{"compound": "C7H13ClOPdS", "space_group": "P-1", "method": "r2SCAN+rVV10", "dE_g/dP [meV/GPa]": -51.0, "calculated volume deformation potential of the band gap aV [eV]": 0.71, "calculated direct-gap volume deformation potential aV [eV]": 0.75, "incompressibility K [GPa]": 13.9}
{"compound": "Ta8Au", "space_group": "I4/mmm", "method": "r²SCAN", "resistivity–mean free path product along the worst axis [×10⁻¹⁶ Ω m²]": 17.2}
{"compound": "SrCuGa2Si", "space_group": "Imm2", "method": "r²SCAN", "average volume of strontium atoms by Bader partitioning [Å3]": 18.0, "average volume of copper atoms by Bader partitioning [Å3]": 16.6, "average volume of gallium atoms by Bader partitioning [Å3]": 19.0, "average volume of silicon atoms by Bader partitioning [Å3]": 21.7}
{"compound": "Mn2Co2IrPtGa2", "space_group": "P-4m2", "method": "r²SCAN", "imaginary part of the dielectric constant due to interband transitions at 3 eV": 18, "imaginary part of the dielectric constant due to interband transitions at 5 eV": 8.2}
{"compound": "CsAgMnTe3", "space_group": "P2_1/m", "method": "r2SCAN+rVV10", "volume [A^3/atom]": 31.6}
{"compound": "C12H13ClO4", "space_group": "P-1", "method": "r2SCAN + SOC", "spin splitting of the valence band [meV]": 0.00, "linear spin-splitting coefficient for holes [eV Å]": 0.00, "spin splitting of the conduction band [meV]": 0.00, "spin-splitting coefficient α for conduction electrons [eV Å]": 0.00}
{"compound": "Ti6AuAl5", "space_group": "P2/m", "method": "r²SCAN", "magnetic moment [Bohr magnetons per atom]": 0.00}
{"compound": "RbAgNpSe3", "space_group": "Cmcm", "method": "r2SCAN+rVV10", "energy above the convex hull [meV atom⁻¹]": 0.0, "cohesive energy per atom [eV per atom]": 4.16, "ρ_calc [g cm⁻³]": 6.55}
{"compound": "Ba5Sb3Cl", "space_group": "P63/mcm", "system": "121Sb Mössbauer spectrum", "method": "r2SCAN+rVV10", "chemical isomer shift of antimony with respect to InSb [mm/s]": 1.12, "electric quadrupole interaction parameter eQV_zz for antimony [mm/s]": -2.84, "electric field gradient Vzz at Sb [×10²¹ V/m²]": 6.47, "Sb quadrupolar asymmetry parameter ηQ": 0.86}
{"compound": "Sc2Rh2Ga3", "space_group": "C2/m", "method": "r²SCAN", "resistivity–mean free path product along the worst axis [×10⁻¹⁶ Ω m²]": 18.3}
{"compound": "BaYAuSi3", "space_group": "Fmmm", "method": "r²SCAN", "volume [A^3/atom]": 23.0}
{"compound": "ZnInGa6", "space_group": "Pmm2", "method": "r²SCAN", "enthalpy of formation [eV per atom]": 0.10}